[r2SCAN+rVV10] slab model of the orthorhombic Pca21 Hf0.5Zr0.5O2 (100) surface (free-standing, 2 cation layers), c is the polar axis, cation planes alternate between Hf and Zr, equilibrium in-plane lattice, areas of the original cut, nothing adsorbed, face names follow the as-cut polarization (remark: not checked against measurements; the film left that phase as it relaxed, and what it became depends on the search): mean bond length of O bound to 2 cations (at the polarization's negative face) = 1.95 Å, mean Bader charge of O bound to 2 cations (at the polarization's negative face) = -1.22 e, mean bond length of O bound to 4 cations (at the polarization's negative face) = 2.22 Å, mean Bader charge of O bound to 4 cations (at the polarization's negative face) = -1.38 e